Simulation summary

amorphous In-Ga-Zn oxide (In:Ga:Zn = 3:1:2), H atom (neighbours Zn at 1.62 Å (which has 3 O), In at 2.07 Å (6 O); nearest O at 2.42 and 2.54 Å) at an O vacancy holding two H (charge 0; as two H on metals; the missing O was bonded to 1 In and 2 Zn; nearest metals Zn at 2.0 Å, In at 2.0 Å, Zn at 2.3 Å, In at 3.2 Å and Ga at 3.5 Å) by LAK on r2SCAN geometries (remark: such values missed their lab check, which had only other elements; a learned potential made the glass) => nuclear quadrupole coupling constant C_Q of ²H 0.055 MHz, asymmetry parameter η of the electric field gradient tensor 0.46
In-Ga-Zn oxide (amorphous, 2:3:1 metal atomic ratio), H atom (neighbours Ga at 1.89 Å (which has 4 O), Ga at 1.97 Å (4 O), In at 1.99 Å (5 O); nearest O at 2.42 and 2.46 Å) at interstitial H (charge -1; as H on metal; nearest metals Ga at 1.9 Å, Ga at 2.0 Å, In at 2.0 Å, Zn at 2.6 Å and In at 3.3 Å) by LAK on r2SCAN geometries (remark: such values missed their lab check, which had only other elements; a learned potential made the glass; usually not the lowest form at this charge) => nuclear quadrupole coupling constant C_Q of ²H -0.037 MHz, asymmetry parameter η of the electric field gradient tensor 0.58
In-Ga-Zn oxide (amorphous, 3:2:1 metal atomic ratio), H atom (neighbours In at 1.76 Å (which has 4 O), In at 2.23 Å (5 O); nearest O at 2.57 and 2.59 Å) at interstitial H (charge -1; as H on metal; nearest metals In at 1.8 Å, In at 2.2 Å, Ga at 3.0 Å, Zn at 3.6 Å and In at 3.7 Å) by DFT (r2SCAN) (remark: such values missed their lab check, which had only other elements; a learned potential made the glass; usually not the lowest form at this charge; includes a lasting rearrangement of the glass) => nuclear quadrupole coupling constant C_Q of ²H 0.068 MHz, asymmetry parameter η of the electric field gradient tensor 0.09
amorphous In-Zn oxide (In:Zn = 1:2), H atom (of a hydroxyl; nearest O at 1.031 and 1.48 Å; its O has Zn at 1.92 Å (which has 4 O), Zn at 2.02 Å (4 O), In at 2.34 Å (6 O)) at interstitial H (charge +1; as a hydroxyl; nearest metals Zn at 2.3 Å, Zn at 2.4 Å, Zn at 2.5 Å, In at 2.6 Å and Zn at 2.7 Å) by LAK on r2SCAN geometries (remark: such values missed their lab check, which had only other elements; a learned potential made the glass; includes a lasting rearrangement of the glass) => nuclear quadrupole coupling constant C_Q of ²H 0.122 MHz, asymmetry parameter η of the electric field gradient tensor 0.03
amorphous indium-gallium oxide (1:1 In:Ga), H atom (of a hydroxyl; nearest O at 0.987 and 1.76 Å; its O has Ga at 1.92 Å (which has 4 O), In at 2.15 Å (4 O)) at an O vacancy holding two H (charge +2; as one H on metal and a hydroxyl; the missing O was bonded to 3 In and 1 Ga; nearest metals In at 2.0 Å, In at 2.2 Å, Ga at 2.4 Å, In at 2.8 Å and In at 3.8 Å) by HSE06 on r2SCAN geometries (remark: such values missed their lab check, which had only other elements; a learned potential made the glass) => nuclear quadrupole coupling constant C_Q of ²H 0.222 MHz, asymmetry parameter η of the electric field gradient tensor 0.11
amorphous indium-gallium oxide (1:2 In:Ga), H atom (of a hydroxyl; nearest O at 1.003 and 1.65 Å; its O has Ga at 1.91 Å (which has 5 O), Ga at 2.07 Å (5 O), In at 2.31 Å (6 O)) at interstitial H (charge +1; as a hydroxyl; nearest metals Ga at 2.3 Å, Ga at 2.5 Å, Ga at 2.6 Å, In at 2.8 Å and In at 2.9 Å) by LAK on r2SCAN geometries (remark: such values missed their lab check, which had only other elements; a learned potential made the glass) => nuclear quadrupole coupling constant C_Q of ²H 0.178 MHz, asymmetry parameter η of the electric field gradient tensor 0.02
amorphous indium-zinc oxide (5:1 In:Zn), H atom (neighbours In at 1.74 Å (which has 5 O), In at 1.83 Å (5 O); nearest O at 2.52 and 2.60 Å) at interstitial H (charge -1; as H on metal; nearest metals In at 1.7 Å, In at 1.8 Å, In at 2.7 Å, Zn at 3.4 Å and Zn at 3.6 Å) by HSE06 on r2SCAN geometries (remark: such values missed their lab check, which had only other elements; a learned potential made the glass; usually not the lowest form at this charge) => nuclear quadrupole coupling constant C_Q of ²H 0.101 MHz, asymmetry parameter η of the electric field gradient tensor 0.17
In-Ga-Zn oxide (amorphous, 2:1:2 metal atomic ratio), H atom (of a hydroxyl; nearest O at 0.965 and 2.69 Å; its O has Zn at 2.13 Å (which has 5 O), In at 2.21 Å (6 O), Zn at 2.21 Å (5 O)) at interstitial H (charge -1; as a hydroxyl; nearest metals In at 2.7 Å, Zn at 2.7 Å, Zn at 2.7 Å, Ga at 2.9 Å and Zn at 3.0 Å) by HSE06 on r2SCAN geometries (remark: such values missed their lab check, which had only other elements; a learned potential made the glass; metals trap two of the electrons, and in HSE06 such forms are almost never as stable as charge +1; includes a lasting rearrangement of the glass) => nuclear quadrupole coupling constant C_Q of ²H 0.312 MHz, asymmetry parameter η of the electric field gradient tensor 0.04